Computed values

According to r2SCAN+rVV10, monoclinic (P21/c) ZrO2 with Mg on 3.12% of the cation sites and compensating vacancies on 1.56% of the O sites (clamped to the polar phase's (111) plane at +3% biaxial strain, in its own lowest orientation, one quasi-random Zr31MgO63 cell) has an average Born effective charge of Mg of 2.30 e, an average Born effective charge of Zr of 5.28 e and an average Born effective charge of O of -2.63 e.